SiHN(C(CH3)(NCH(CH3)2))(CH(CH3)2) adsorbed on Co(0001) by r²SCAN+rVV10//rev-vdW-DF2 (remark: the same calculation in rev-vdW-DF2 missed its lab check; its magnetic state may differ from rev-vdW-DF2's) => formation energy (against CH4(g), NH3(g), SiH4(g) and H2(g)) 5.34 eV
CH3C(CH2)NCHC surface species on a CoSi2(111) slab with silicon termination by RPBE//rev-vdW-DF2 (remark: the same calculation in rev-vdW-DF2 missed its lab check) => formation energy (against CH4(g), NH3(g) and H2(g)) 7.75 eV
chlorine-on-oxygen substitutional defect in InGaZnO4 (amorphous), at an O site originally bonded to Ga at 1.82 Å, Zn at 2.01 Å, In at 2.11 Å, Fermi level at the conduction band minimum, against ½Cl2 and ½O2 by HSE06 (remark: a learned potential made the glass; not checked against measurements; one site in one model) => formation energy (charge +1) 1.90 eV
atomic N adsorbed on Rh(111) precovered with 4.0 C per nm², 1.01 nm² cell by RPBE//rev-vdW-DF2 (remark: the same calculation in rev-vdW-DF2 missed its lab check on clean surfaces) => formation energy (against NH3(g) and H2(g)) 1.20 eV, change in adsorption energy from the clean surface (positive if weaker) 0.43 eV
CCCC/Ru(10-15) adsorption system by optB88-vdW//rev-vdW-DF2 (remark: the same calculation in rev-vdW-DF2 missed its lab check) => formation energy (against CH4(g) and H2(g)) 5.26 eV
NbI surface species on a NbSi2(10-12) slab with silicon termination by rev-vdW-DF2 (remark: this method missed its lab check) => formation energy (against Nb(s), HI(g) and H2(g)) -2.01 eV
O_i in a-In-Zn-O (In:Zn = 2:1), at a site where it rests at charge 0 as a peroxide ion, with O bonded to In at 2.22 Å, In at 2.25 Å, and O bonded to In at 2.22 Å, In at 2.31 Å, Zn at 2.40 Å, Fermi level at the conduction band minimum, against ½O2 by DD-PBE0 (remark: a learned potential made the glass; not checked against measurements, and a related check on crystals missed; a single hole may be bound too weakly; one site in one model) => formation energy (charge -1) 0.28 eV
MoI on Mo(110) with 6.2 preadsorbed O atoms per nm², 1.12 nm² cell by r²SCAN+rVV10//rev-vdW-DF2 (remark: the same calculation in rev-vdW-DF2 missed its lab check on clean surfaces) => formation energy (against Mo(s), HI(g) and H2(g)) -0.31 eV